DFT results

H2O adsorbed on a full inhibitor layer of bis(dimethylamino)dimethylsilane (bound by SiMe2(NMe2)2 + H* → SiC4H12N* + C2H7N; 2.1 per nm²) on amorphous SiO2 with 4.1 OH per nm² (1.45 nm² cell, gas at 10 Pa) was studied in transition-state theory on optB88-vdW//r2SCAN+rVV10 (remark: r2SCAN+rVV10 missed its lab check on layers' densities and losses; one patch of a glass that a learned potential made; the slab has a lower form), where its log₁₀ of the equilibrium fractional surface coverage of the undissociated molecule at 250 °C, reactions excluded equals -6.6.